First-principles data

We ran r2SCAN meta-GGA on an O atom (bonded to 3 In; 2.94 Å from the defect) at an O vacancy (charge +2; the missing O was bonded to 2 In, 1 Ga and 1 Zn; nearest metals In at 2.3 Å, In at 2.3 Å, Zn at 2.5 Å, Ga at 2.9 Å and Ga at 3.2 Å) in amorphous InGaZnO4 (a-InGaZnO4) (remark: not checked against measurements; a learned potential made the glass; without the cell's charged background, about 0.2 eV higher per unit of positive charge; with the core hole its sign may differ) and found that its initial-state O 1s core-level binding energy shift relative to the O average in the defect-free film is -0.11 eV and its initial-state O 1s core-level binding energy shift relative to the same atom in the defect-free structure is 0.31 eV.